Simulation summary

According to r²SCAN, RuCoIr6 [P4/mmm, tetragonal] (P = 10 GPa) has a change in volume of -2.578 %.